Simulation summary

PET-MAD-S 1.6 (machine-learned potential) predicts that GaAl$_{3}$O$_{6}$ [Cm] ((010) in-plane biaxial strain of -1.5%) has a strain-induced change in total energy of 5.930 meV atom⁻¹ and an average in-plane stress (tensile positive) of -6.620 GPa. PET-MAD-S 1.6 (machine-learned potential) predicts that NbTa$_{4}$C$_{5}$ [R$\bar{3}$m] ((0001) in-plane biaxial strain of -1.5%) has a strain-induced change in total energy of 5.572 meV atom⁻¹ and an average in-plane stress (tensile positive) of -5.461 GPa. MACE-MPA-0 (machine-learned potential) gives Ba$_{2}$SrF$_{6}$ [P$\bar{3}$m1] (under +1.12% shear between [0001] and [11$\bar{2}$0]) a strain-induced change in total energy of 0.198 meV atom⁻¹ and a shear stress τ of 0.289 GPa. PET-OMAD-S (machine-learned potential) predicts that WVSi$_{4}$ [Cmmm] (+1% strain applied along the [100] axis) has a strain-induced change in total energy of 1.555 meV atom⁻¹ and a uniaxial normal stress (compression negative) of 3.813 GPa. MACE-MPA-0 (machine-learned potential) gives TiBaO$_{3}$ [Amm2] ((001) in-plane biaxial strain of +3%) a strain-induced change in total energy of 20.80 meV atom⁻¹ and an average in-plane stress (tensile positive) of 7.670 GPa. PBEsol gives MgCd3Hg3Te7 [R3m] (+2% biaxial strain in the (0001) plane, other dimensions held) a strain-induced change in total energy of 7.429 meV atom⁻¹ and an average in-plane stress (tensile positive) of 1.741 GPa. MACE-MPA-0 (machine-learned potential) gives AlIn$_{2}$As$_{3}$ [I$\bar{4}$m2] (under uniaxial strain of -3% in the [110] direction, other dimensions fixed) a strain-induced change in total energy of 6.017 meV atom⁻¹ and a uniaxial normal stress (compression negative) of -2.346 GPa. PBE gives ZnSiO$_{3}$ [C2/m] (+3% strain applied along the [010] axis) a strain-induced change in total energy of 6.855 meV atom⁻¹ and a uniaxial normal stress (compression negative) of 7.474 GPa. SevenNet-l3i5 (machine-learned potential) gives Al$_{2}$Ga$_{2}$InAs$_{5}$ [I$\bar{4}$m2] ((001) biaxial strain, ε$_{∥}$ = +3%, ε$_{⊥}$ = 0) a strain-induced change in total energy of 17.69 meV atom⁻¹ and an average in-plane stress (tensile positive) of 3.547 GPa. PBEsol predicts that Mo3TlTe3 [P63/m] (+0.75% uniaxial strain along [11-20]) has a strain-induced change in total energy of 0.121 meV atom⁻¹ and a uniaxial normal stress (compression negative) of 0.275 GPa. PBE predicts that Co4Ni4Si3Ge [Pm] (-2% uniaxial strain along [010]) has a strain-induced change in total energy of 3.092 meV atom⁻¹ and a uniaxial normal stress (compression negative) of -4.538 GPa. MACE-MPA-0 (machine-learned potential) gives Ba3TaTi2O9 [P4/mmm] (-1% uniaxial strain along [110]) a strain-induced change in total energy of 1.037 meV atom⁻¹ and a uniaxial normal stress (compression negative) of -2.442 GPa. PET-OMAD-S (machine-learned potential) gives BiZnK$_{4}$As [R3m] ((10$\bar{1}$0) in-plane biaxial strain of -1%) a strain-induced change in total energy of 0.708 meV atom⁻¹ and an average in-plane stress (tensile positive) of -0.295 GPa. PET-MAD-S 1.6 (machine-learned potential) predicts that a sheet of W2MoS3Se3 (+2.4% uniaxial strain in its plane, at right angles to a shortest lattice vector, other dimensions held) has a strain-induced change in total energy of 6.809 meV atom⁻¹ and a uniaxial membrane stress (negative in compression) of 2.900 N/m. PBE+D4 predicts that AlNaTe$_{2}$ [I4/mcm] (under uniaxial strain of +4.5% in the [100] direction, other dimensions fixed) has a strain-induced change in total energy of 4.170 meV atom⁻¹ and a uniaxial normal stress (compression negative) of 1.106 GPa. SevenNet-l3i5 (machine-learned potential) gives Ir$_{2}$Sr$_{3}$O$_{7}$ [Ccce] (under uniaxial strain of +2% in the [100] direction, other dimensions fixed) a strain-induced change in total energy of 2.922 meV atom⁻¹ and a uniaxial normal stress (compression negative) of 3.397 GPa. PBE gives TiZr$_{2}$HfO$_{8}$ [Pm] (under +1.2% shear between [010] and [100]) a strain-induced change in total energy of -0.098 meV atom⁻¹ and a shear stress τ of -0.025 GPa. PET-OMat-S (machine-learned potential) predicts that NiMnNa$_{2}$O$_{4}$ [I$\bar{4}$m2] ((100) in-plane biaxial strain of -2.4%) has a strain-induced change in total energy of 8.394 meV atom⁻¹ and an average in-plane stress (tensile positive) of -5.623 GPa. PET-MAD-S 1.6+D3(BJ) (machine-learned potential) predicts that a sheet of WMoS2Se2 (+3.2% uniaxial strain along a shortest lattice vector, other dimensions held) has a strain-induced change in total energy of 12.33 meV atom⁻¹ and a uniaxial membrane stress (negative in compression) of 3.894 N/m. PET-OMat-S (machine-learned potential) gives In2GaAsSb2 [Pmn21] (+1.2% uniaxial strain along [100]) a strain-induced change in total energy of 0.855 meV atom⁻¹ and a uniaxial normal stress (compression negative) of 0.708 GPa. PET-OMat-S+D3(BJ) (machine-learned potential) predicts that monoclinic Na$_{2}$CO$_{3}$ ((001) in-plane biaxial strain of -0.75%) has a strain-induced change in total energy of 0.509 meV atom⁻¹ and an average in-plane stress (tensile positive) of -0.941 GPa. GFN1-xTB (tight binding) predicts that Ti$_{2}$CN [Pmm2] ((100) in-plane biaxial strain of -1.2%) has a strain-induced change in total energy of 4.380 meV atom⁻¹ and an average in-plane stress (tensile positive) of -5.992 GPa. PET-OMat-S (machine-learned potential) predicts that dhcp Cu (under uniaxial strain of +1.5% in the [11$\bar{2}$0] direction, other dimensions fixed) has a strain-induced change in total energy of 1.693 meV atom⁻¹ and a uniaxial normal stress (compression negative) of 2.951 GPa. PBEsol predicts that ZnPbO$_{2}$ [P4/nmm] ((001) in-plane biaxial strain of +3%) has a strain-induced change in total energy of 19.55 meV atom⁻¹ and an average in-plane stress (tensile positive) of 6.018 GPa. MEAM (force field) gives Fe3Co4 [R-3m] (+1.6% uniaxial strain along [11-20]) a strain-induced change in total energy of 2.059 meV atom⁻¹ and a uniaxial normal stress (compression negative) of 3.492 GPa. MACE-MPA-0 (machine-learned potential) gives R-phase FeBiO$_{3}$ ((0001) biaxial strain, ε$_{∥}$ = +3%, ε$_{⊥}$ = 0) a strain-induced change in total energy of 21.33 meV atom⁻¹ and an average in-plane stress (tensile positive) of 8.081 GPa. PBE predicts that LiAsF$_{6}$ [R$\bar{3}$] ((10$\bar{1}$0) biaxial strain, ε$_{∥}$ = +3%, ε$_{⊥}$ = 0) has a strain-induced change in total energy of 1.402 meV atom⁻¹ and an average in-plane stress (tensile positive) of 1.325 GPa. r2SCAN+rVV10 predicts that Pb$_{3}$S$_{2}$Te [I4/mmm] (under uniaxial strain of -1.5% in the [001] direction, other dimensions fixed) has a strain-induced change in total energy of 2.906 meV atom⁻¹ and a uniaxial normal stress (compression negative) of -2.212 GPa. MACE-MPA-0 (machine-learned potential) gives GaAs ((001) in-plane biaxial strain of -1.5%) a strain-induced change in total energy of 2.987 meV atom⁻¹ and an average in-plane stress (tensile positive) of -1.365 GPa. SevenNet-l3i5 (machine-learned potential) gives In$_{3}$P$_{2}$As [P3m1] ((0001) in-plane biaxial strain of -0.5%) a strain-induced change in total energy of 0.489 meV atom⁻¹ and an average in-plane stress (tensile positive) of -0.583 GPa. PBE predicts that rutile HfO2 [P42/mnm] (+1% biaxial strain in the (001) plane) has a strain-induced change in total energy of 2.615 meV atom⁻¹ and an average in-plane stress (tensile positive) of 3.527 GPa. LDA gives cubic CsCdCl3 [Pm-3m] (+2% biaxial strain in the (001) plane) a strain-induced change in total energy of 4.612 meV atom⁻¹ and an average in-plane stress (tensile positive) of 1.549 GPa.